Relaxed structures from a DFT study of interstitial O at the 90° Shockley partial in Ge (Fd-3m)

They can include metastable forms and reference structures, such as a clean host or a free molecule. Learned potentials proposed many of the starting structures, and made any amorphous part.

The defect in the dipole's cell (Ge576O, charge -2), relaxed in r2SCAN:
577
Lattice="19.6666 -19.7399 -0.006 21.9507 19.7399 -0.0039 0 0 16.0607" pbc="T T T"
Ge 17.186 -13.551 0.039
Ge 24.104 -13.562 0.033
Ge 19.498 -12.733 0.031
Ge 26.373 -12.697 0.025
Ge 12.455 -10.275 0.025
Ge 19.462 -10.271 -0.006
Ge 14.796 -9.442 -0.003
Ge 7.799 -6.94 0.039
Ge 10.13 -6.031 0.038
Ge 10.121 -3.511 0.047
Ge 32.124 3.487 0.014
Ge 32.09 6.024 0.023
Ge 34.409 6.963 0.038
Ge 29.755 10.295 0.018
Ge 15.829 12.701 0.035
Ge 22.709 12.748 0.028
Ge 18.096 13.569 0.037
Ge 25.02 13.57 0.033
Ge 21.932 -16.855 0.081
Ge 17.286 -16.013 0.074
Ge 33.146 -3.027 0.119
Ge 5.276 -2.865 0.084
Ge 36.924 2.898 0.084
Ge 9.032 3.012 0.1
Ge 4.536 3.727 0.083
Ge 17.996 16.023 0.089
Ge 24.92 16.031 0.07
Ge 20.265 16.868 0.086
Ge 4.921 -0.404 0.207
Ge 39.607 -0.409 0.164
Ge 2.571 0.423 0.155
Ge 37.253 0.436 0.246
Ge 9.498 0.629 0.464
Ge 32.583 -0.759 0.883
Ge 30.223 -0.713 1.628
Ge 11.836 0.643 1.561
Ge 16.457 -0.41 1.806
Ge 23.405 -0.406 1.847
Ge 25.766 0.418 1.785
Ge 29.772 -10.237 1.945
Ge 32.078 -7.096 1.943
Ge 27.504 -6.219 1.932
Ge 27.54 -3.791 1.9
Ge 20.772 -3.699 1.915
Ge 13.727 -3.626 1.912
Ge 29.834 -3.093 1.893
Ge 16.13 -2.859 1.908
Ge 23.105 -2.858 1.904
Ge 18.814 0.415 1.86
Ge 19.103 2.868 1.906
Ge 26.086 2.868 1.896
Ge 12.305 3.027 1.875
Ge 28.492 3.632 1.891
Ge 14.616 3.746 1.894
Ge 21.436 3.71 1.913
Ge 14.68 6.186 1.93
Ge 21.547 6.172 1.948
Ge 16.978 6.997 1.95
Ge 10.122 7.089 1.946
Ge 20.66 -13.564 2.044
Ge 15.995 -12.742 2.043
Ge 22.953 -12.738 2.035
Ge 15.97 -10.27 2.009
Ge 22.909 -10.285 1.997
Ge 18.299 -9.452 1.998
Ge 25.198 -9.45 1.986
Ge 11.288 -9.415 2.033
Ge 18.331 -6.987 1.961
Ge 25.208 -7.01 1.951
Ge 11.301 -6.906 2.036
Ge 34.35 -6.252 2.047
Ge 20.661 -6.161 1.953
Ge 6.585 -6.14 2.05
Ge 13.661 -6.11 1.967
Ge 28.554 6.119 1.952
Ge 7.85 6.245 2.043
Ge 30.914 6.915 2.017
Ge 23.876 6.998 1.953
Ge 16.999 9.442 1.986
Ge 30.923 9.427 2.023
Ge 23.909 9.464 1.991
Ge 12.429 10.229 1.951
Ge 19.289 10.286 1.995
Ge 26.238 10.282 2
Ge 19.249 12.742 2.038
Ge 26.212 12.756 2.035
Ge 21.542 13.573 2.041
Ge 18.475 -16.846 2.089
Ge 20.766 -16.02 2.081
Ge 13.668 -13.581 2.055
Ge 34.29 -3.822 2.109
Ge 6.51 -3.666 2.079
Ge 36.513 -2.887 2.104
Ge 8.826 -2.76 2.088
Ge 33.384 2.766 2.089
Ge 5.681 2.893 2.099
Ge 35.696 3.683 2.087
Ge 7.908 3.815 2.096
Ge 21.435 16.03 2.084
Ge 23.726 16.86 2.085
Ge 1.457 -0.416 2.159
Ge 6.031 0.44 2.233
Ge 40.728 0.429 2.161
Ge 36.161 -0.434 2.283
Ge 8.411 -0.315 2.413
Ge 33.807 0.358 2.601
Ge 12.937 -0.302 3.632
Ge 29.218 0.311 3.658
Ge 26.842 -0.425 3.791
Ge 15.335 0.421 3.795
Ge 28.623 -7.038 3.943
Ge 30.939 -6.334 3.943
Ge 30.933 -3.934 3.914
Ge 17.279 -3.696 3.921
Ge 24.202 -3.694 3.921
Ge 19.639 -2.871 3.92
Ge 26.516 -2.875 3.899
Ge 12.563 -2.755 3.911
Ge 19.933 -0.416 3.869
Ge 22.284 0.428 3.863
Ge 29.641 2.764 3.9
Ge 15.673 2.867 3.895
Ge 22.571 2.883 3.915
Ge 17.989 3.697 3.917
Ge 24.932 3.707 3.91
Ge 11.257 3.915 3.906
Ge 11.262 6.317 3.942
Ge 13.576 7.026 3.941
Ge 24.104 -13.562 4.048
Ge 19.496 -12.736 4.046
Ge 26.373 -12.698 4.041
Ge 12.452 -10.28 4.04
Ge 19.459 -10.275 4.01
Ge 26.335 -10.265 3.997
Ge 28.626 -9.456 3.956
Ge 14.792 -9.447 4.013
Ge 21.77 -9.449 4
Ge 14.822 -6.963 3.977
Ge 21.797 -6.989 3.966
Ge 17.175 -6.162 3.965
Ge 24.106 -6.153 3.955
Ge 32.074 6.046 4.045
Ge 18.094 6.155 3.951
Ge 25.034 6.174 3.954
Ge 20.404 6.996 3.96
Ge 27.388 6.972 3.964
Ge 13.577 9.445 3.959
Ge 20.435 9.456 3.997
Ge 27.417 9.457 4.002
Ge 15.867 10.259 4.001
Ge 22.745 10.286 4.003
Ge 29.755 10.293 4.029
Ge 22.71 12.748 4.042
Ge 25.021 13.57 4.047
Ge 21.932 -16.855 4.095
Ge 17.287 -16.018 4.091
Ge 17.184 -13.558 4.055
Ge 7.799 -6.941 4.052
Ge 10.13 -6.031 4.053
Ge 10.12 -3.511 4.063
Ge 33.154 -3.02 4.129
Ge 5.275 -2.865 4.098
Ge 36.932 2.88 4.104
Ge 9.033 3.012 4.114
Ge 32.087 3.521 4.059
Ge 4.536 3.726 4.098
Ge 34.405 6.956 4.054
Ge 15.833 12.693 4.05
Ge 18.099 13.566 4.053
Ge 18 16.02 4.105
Ge 24.92 16.031 4.084
Ge 20.27 16.866 4.102
Ge 4.92 -0.405 4.222
Ge 39.626 -0.412 4.181
Ge 2.57 0.422 4.169
Ge 37.278 0.421 4.258
Ge 9.496 0.628 4.482
Ge 32.714 -0.644 4.615
Ge 30.334 -0.657 5.561
Ge 11.836 0.643 5.578
Ge 16.457 -0.409 5.821
Ge 25.738 0.422 5.815
Ge 27.523 -6.192 5.946
Ge 27.578 -3.753 5.91
Ge 20.765 -3.7 5.933
Ge 13.727 -3.626 5.926
Ge 29.89 -3.043 5.898
Ge 16.13 -2.859 5.923
Ge 23.095 -2.859 5.924
Ge 23.386 -0.405 5.871
Ge 18.814 0.415 5.875
Ge 19.103 2.868 5.921
Ge 26.074 2.872 5.915
Ge 12.305 3.026 5.891
Ge 28.475 3.639 5.916
Ge 14.616 3.745 5.91
Ge 21.436 3.71 5.927
Ge 14.68 6.184 5.945
Ge 15.969 -10.271 6.024
Ge 22.914 -10.278 6.011
Ge 29.774 -10.239 5.961
Ge 18.298 -9.453 6.013
Ge 11.287 -9.415 6.047
Ge 25.206 -9.439 6
Ge 32.083 -7.102 5.958
Ge 18.329 -6.988 5.977
Ge 25.222 -6.994 5.965
Ge 11.301 -6.905 6.05
Ge 20.658 -6.162 5.97
Ge 13.661 -6.11 5.981
Ge 28.545 6.125 5.97
Ge 21.546 6.172 5.963
Ge 30.904 6.925 6.04
Ge 16.979 6.993 5.965
Ge 23.876 6.998 5.967
Ge 10.123 7.087 5.962
Ge 17.001 9.437 6.001
Ge 30.919 9.435 6.039
Ge 23.908 9.464 6.005
Ge 12.43 10.224 5.966
Ge 19.291 10.284 6.011
Ge 26.237 10.282 6.014
Ge 26.211 12.756 6.049
Ge 18.48 -16.847 6.104
Ge 20.77 -16.017 6.096
Ge 13.67 -13.583 6.07
Ge 20.663 -13.561 6.058
Ge 15.995 -12.743 6.057
Ge 22.956 -12.733 6.05
Ge 34.354 -6.254 6.057
Ge 6.584 -6.139 6.063
Ge 34.293 -3.823 6.116
Ge 6.509 -3.666 6.093
Ge 36.515 -2.888 6.116
Ge 8.825 -2.761 6.103
Ge 33.384 2.774 6.105
Ge 5.682 2.893 6.114
Ge 35.7 3.682 6.098
Ge 7.909 3.814 6.111
Ge 7.851 6.244 6.059
Ge 19.252 12.74 6.053
Ge 21.544 13.572 6.057
Ge 21.438 16.028 6.099
Ge 23.729 16.859 6.101
Ge 1.463 -0.416 6.176
Ge 6.03 0.439 6.248
Ge 40.738 0.429 6.178
Ge 36.162 -0.433 6.283
Ge 8.408 -0.317 6.429
Ge 33.793 0.342 6.51
Ge 12.936 -0.301 7.649
Ge 29.267 0.321 7.634
Ge 26.874 -0.416 7.79
Ge 15.335 0.421 7.811
Ge 30.946 -3.929 7.923
Ge 17.276 -3.695 7.937
Ge 24.214 -3.688 7.931
Ge 19.636 -2.87 7.938
Ge 26.532 -2.863 7.908
Ge 12.563 -2.754 7.926
Ge 19.928 -0.415 7.889
Ge 22.276 0.43 7.886
Ge 29.645 2.773 7.915
Ge 15.673 2.867 7.91
Ge 22.567 2.885 7.933
Ge 17.99 3.697 7.934
Ge 24.927 3.71 7.93
Ge 11.256 3.914 7.922
Ge 19.462 -10.273 8.024
Ge 26.338 -10.263 8.012
Ge 28.628 -9.452 7.97
Ge 14.793 -9.445 8.027
Ge 21.773 -9.446 8.014
Ge 14.821 -6.961 7.992
Ge 21.802 -6.985 7.98
Ge 28.627 -7.034 7.956
Ge 30.941 -6.33 7.954
Ge 17.174 -6.161 7.98
Ge 24.112 -6.147 7.969
Ge 18.094 6.156 7.969
Ge 25.031 6.176 7.971
Ge 11.262 6.315 7.958
Ge 13.577 7.024 7.957
Ge 20.404 6.995 7.977
Ge 27.383 6.977 7.982
Ge 13.578 9.442 7.975
Ge 20.435 9.455 8.014
Ge 27.414 9.461 8.018
Ge 15.868 10.257 8.014
Ge 22.746 10.284 8.02
Ge 29.75 10.304 8.042
Ge 21.936 -16.855 8.11
Ge 17.291 -16.018 8.104
Ge 17.187 -13.557 8.069
Ge 24.106 -13.56 8.063
Ge 19.498 -12.734 8.061
Ge 26.374 -12.696 8.055
Ge 12.453 -10.277 8.054
Ge 7.797 -6.934 8.066
Ge 10.129 -6.029 8.067
Ge 10.12 -3.509 8.078
Ge 33.166 -3.022 8.134
Ge 5.276 -2.866 8.114
Ge 36.935 2.88 8.116
Ge 9.031 3.01 8.13
Ge 32.088 3.532 8.069
Ge 4.539 3.728 8.113
Ge 32.076 6.055 8.058
Ge 34.408 6.96 8.067
Ge 15.837 12.689 8.061
Ge 22.71 12.747 8.059
Ge 18.101 13.566 8.067
Ge 25.021 13.569 8.064
Ge 18.003 16.02 8.117
Ge 24.921 16.03 8.101
Ge 20.272 16.866 8.115
Ge 4.922 -0.405 8.239
Ge 39.627 -0.411 8.193
Ge 2.574 0.423 8.186
Ge 37.276 0.419 8.264
Ge 32.707 -0.643 8.537
Ge 9.495 0.627 8.496
Ge 30.348 -0.654 9.558
Ge 11.834 0.64 9.595
Ge 16.456 -0.408 9.838
Ge 25.762 0.424 9.821
Ge 20.772 -3.698 9.947
Ge 27.586 -3.748 9.921
Ge 13.727 -3.624 9.941
Ge 29.898 -3.039 9.906
Ge 16.129 -2.857 9.939
Ge 23.105 -2.855 9.936
Ge 23.401 -0.403 9.882
Ge 18.814 0.416 9.894
Ge 19.103 2.868 9.939
Ge 26.08 2.874 9.929
Ge 12.304 3.024 9.907
Ge 28.48 3.643 9.932
Ge 14.616 3.745 9.926
Ge 21.435 3.711 9.946
Ge 15.972 -10.267 10.038
Ge 22.917 -10.276 10.026
Ge 29.774 -10.237 9.975
Ge 18.301 -9.45 10.027
Ge 25.208 -9.436 10.015
Ge 32.085 -7.1 9.97
Ge 18.332 -6.985 9.991
Ge 25.226 -6.991 9.979
Ge 20.662 -6.159 9.984
Ge 27.526 -6.188 9.959
Ge 13.662 -6.107 9.996
Ge 28.547 6.129 9.985
Ge 14.68 6.184 9.961
Ge 21.546 6.172 9.981
Ge 30.9 6.947 10.044
Ge 16.978 6.996 9.982
Ge 23.876 6.998 9.986
Ge 10.123 7.088 9.976
Ge 16.999 9.442 10.02
Ge 30.917 9.449 10.049
Ge 23.909 9.464 10.023
Ge 12.431 10.226 9.98
Ge 19.29 10.284 10.027
Ge 26.238 10.282 10.032
Ge 18.487 -16.845 10.116
Ge 20.775 -16.016 10.11
Ge 13.673 -13.577 10.083
Ge 20.665 -13.559 10.072
Ge 15.999 -12.739 10.071
Ge 22.958 -12.73 10.065
Ge 11.288 -9.409 10.06
Ge 11.301 -6.901 10.064
Ge 34.357 -6.257 10.067
Ge 6.584 -6.139 10.082
Ge 34.305 -3.829 10.118
Ge 6.51 -3.666 10.111
Ge 36.521 -2.884 10.128
Ge 8.826 -2.76 10.12
Ge 33.39 2.782 10.1
Ge 5.681 2.894 10.13
Ge 35.706 3.687 10.107
Ge 7.909 3.814 10.126
Ge 7.85 6.245 10.074
Ge 19.25 12.74 10.069
Ge 26.211 12.756 10.067
Ge 21.542 13.572 10.074
Ge 21.436 16.029 10.115
Ge 23.727 16.859 10.116
Ge 1.463 -0.416 10.191
Ge 40.739 0.431 10.191
Ge 36.162 -0.428 10.291
Ge 6.029 0.44 10.265
Ge 8.408 -0.316 10.446
Ge 33.785 0.336 10.436
Ge 29.288 0.32 11.648
Ge 12.937 -0.302 11.666
Ge 26.888 -0.411 11.805
Ge 15.334 0.421 11.827
Ge 30.95 -3.93 11.932
Ge 24.22 -3.685 11.945
Ge 26.539 -2.859 11.921
Ge 12.564 -2.755 11.943
Ge 19.937 -0.414 11.903
Ge 22.289 0.429 11.901
Ge 29.657 2.778 11.929
Ge 15.672 2.867 11.927
Ge 22.572 2.884 11.949
Ge 17.988 3.697 11.95
Ge 24.933 3.706 11.947
Ge 11.256 3.915 11.937
Ge 19.465 -10.269 12.039
Ge 26.338 -10.262 12.026
Ge 28.628 -9.452 11.984
Ge 14.797 -9.438 12.041
Ge 21.776 -9.443 12.029
Ge 14.824 -6.957 12.006
Ge 21.805 -6.983 11.994
Ge 28.627 -7.033 11.969
Ge 30.942 -6.331 11.966
Ge 17.178 -6.158 11.994
Ge 24.115 -6.145 11.983
Ge 17.279 -3.693 11.951
Ge 19.64 -2.869 11.951
Ge 32.089 3.587 12.042
Ge 18.094 6.156 11.984
Ge 25.035 6.173 11.988
Ge 11.263 6.317 11.973
Ge 13.576 7.027 11.973
Ge 20.403 6.996 11.993
Ge 27.388 6.973 12.001
Ge 13.577 9.446 11.991
Ge 20.434 9.456 12.029
Ge 27.417 9.458 12.036
Ge 15.865 10.266 12.033
Ge 22.745 10.286 12.036
Ge 21.933 -16.855 12.127
Ge 17.302 -16.012 12.114
Ge 24.105 -13.56 12.078
Ge 17.191 -13.55 12.082
Ge 19.502 -12.731 12.075
Ge 26.374 -12.696 12.071
Ge 12.457 -10.267 12.067
Ge 7.799 -6.938 12.085
Ge 10.13 -6.03 12.084
Ge 10.121 -3.51 12.094
Ge 33.174 -3.027 12.127
Ge 5.275 -2.865 12.131
Ge 36.949 2.892 12.123
Ge 9.031 3.011 12.145
Ge 4.537 3.728 12.129
Ge 32.073 6.092 12.056
Ge 34.414 6.974 12.079
Ge 29.754 10.297 12.064
Ge 15.83 12.702 12.083
Ge 22.709 12.748 12.075
Ge 18.098 13.567 12.083
Ge 25.021 13.57 12.08
Ge 17.999 16.021 12.132
Ge 24.92 16.031 12.117
Ge 20.268 16.868 12.131
Ge 39.625 -0.407 12.203
Ge 2.57 0.423 12.203
Ge 4.92 -0.404 12.255
Ge 37.277 0.426 12.275
Ge 32.703 -0.653 12.457
Ge 9.497 0.628 12.509
Ge 30.369 -0.658 13.577
Ge 11.835 0.642 13.609
Ge 25.777 0.418 13.843
Ge 27.59 -3.748 13.935
Ge 29.905 -3.042 13.917
Ge 23.106 -2.855 13.949
Ge 16.458 -0.41 13.852
Ge 23.411 -0.404 13.9
Ge 18.815 0.416 13.907
Ge 26.088 2.869 13.947
Ge 12.304 3.026 13.922
Ge 14.615 3.746 13.941
Ge 22.916 -10.277 14.041
Ge 29.774 -10.236 13.99
Ge 18.308 -9.44 14.042
Ge 25.208 -9.437 14.03
Ge 32.079 -7.093 13.989
Ge 18.336 -6.978 14.006
Ge 25.226 -6.991 13.994
Ge 20.665 -6.156 13.998
Ge 27.527 -6.189 13.973
Ge 13.662 -6.109 14.012
Ge 20.774 -3.695 13.961
Ge 13.728 -3.626 13.957
Ge 16.131 -2.859 13.954
Ge 19.103 2.868 13.953
Ge 33.43 2.906 14.036
Ge 28.492 3.631 13.954
Ge 21.436 3.71 13.96
Ge 28.554 6.12 14.002
Ge 14.679 6.185 13.976
Ge 21.547 6.172 13.995
Ge 16.977 6.997 13.997
Ge 23.876 6.998 14
Ge 10.123 7.09 13.991
Ge 16.998 9.442 14.034
Ge 23.909 9.464 14.038
Ge 12.43 10.231 13.996
Ge 19.289 10.286 14.042
Ge 26.238 10.282 14.047
Ge 18.477 -16.844 14.135
Ge 20.769 -16.017 14.128
Ge 20.662 -13.56 14.089
Ge 13.695 -13.533 14.098
Ge 16.016 -12.715 14.085
Ge 22.956 -12.732 14.081
Ge 15.981 -10.25 14.053
Ge 11.289 -9.414 14.078
Ge 11.301 -6.904 14.081
Ge 34.347 -6.236 14.092
Ge 6.585 -6.139 14.097
Ge 34.285 -3.796 14.143
Ge 6.51 -3.666 14.126
Ge 36.515 -2.883 14.144
Ge 8.826 -2.76 14.134
Ge 5.681 2.894 14.145
Ge 35.745 3.749 14.107
Ge 7.909 3.815 14.142
Ge 7.851 6.245 14.089
Ge 30.912 6.924 14.076
Ge 30.922 9.434 14.072
Ge 19.249 12.742 14.085
Ge 26.212 12.756 14.082
Ge 21.541 13.574 14.088
Ge 21.434 16.031 14.131
Ge 23.726 16.86 14.132
Ge 1.455 -0.415 14.209
Ge 40.725 0.43 14.21
Ge 33.854 0.485 14.204
Ge 36.177 -0.427 14.309
Ge 6.031 0.441 14.28
Ge 8.411 -0.316 14.459
O 32.679 0.393 15.577
Ge 12.938 -0.302 15.679
Ge 29.316 0.298 15.669
Ge 26.908 -0.426 15.824
Ge 15.336 0.42 15.841
Ge 26.536 -2.871 15.938
Ge 19.934 -0.415 15.916
Ge 22.285 0.429 15.91
Ge 29.677 2.752 15.943
Ge 15.673 2.867 15.941
Ge 26.334 -10.265 16.042
Ge 28.625 -9.456 15.999
Ge 21.774 -9.446 16.045
Ge 14.823 -6.96 16.023
Ge 21.802 -6.985 16.009
Ge 28.619 -7.038 15.986
Ge 30.932 -6.33 15.986
Ge 17.177 -6.16 16.01
Ge 24.112 -6.149 15.998
Ge 30.925 -3.929 15.963
Ge 17.279 -3.694 15.967
Ge 24.215 -3.689 15.958
Ge 19.64 -2.87 15.965
Ge 12.564 -2.755 15.958
Ge 22.572 2.884 15.962
Ge 17.989 3.697 15.963
Ge 24.933 3.706 15.959
Ge 11.256 3.916 15.952
Ge 18.094 6.156 15.998
Ge 25.035 6.173 16.001
Ge 11.262 6.318 15.988
Ge 13.576 7.028 15.987
Ge 20.403 6.996 16.006
Ge 27.389 6.972 16.013
Ge 13.576 9.447 16.005
Ge 20.434 9.457 16.044
Ge 27.417 9.457 16.049
Ge 15.864 10.266 16.045
Ge 22.745 10.286 16.05
